Simulation summary

compound; case; method; rise of the Al (at 41.78 fs) [Å]; rise of the Al (at 48.82 fs) [Å]; rise of the Al (at 58.16 fs) [Å]; rise of the Al (at 68.61 fs) [Å]; rise of the Al (at 80 fs) [Å]
AlN(0001) at an F coverage of 3/4 relative to the outermost Al atoms; recoil ejection of Al from the surface, θ = 0° kick along the outward normal to Al, 18.23 eV, anchored by 3 Al-N and 2 Al-F bonds, 1.69 Å below the highest atom, 1.00 nm² cell, 0 K, single trajectory; r2SCAN molecular dynamics; 3.57; 4.01; 4.53; 5.04; 5.54